{"formula": "Pd3Se2", "sg": "R32", "case": "at 10 GPa", "xc": "DFT (PBEsol)", "remark": "without LO-TO splitting", "ω_max(Γ) [1/cm]": 263}
{"formula": "AgAlS2", "sg": "P3m1", "xc": "DFT-LDA", "remark": "without LO-TO splitting", "ω_max(Γ) [1/cm]": 453}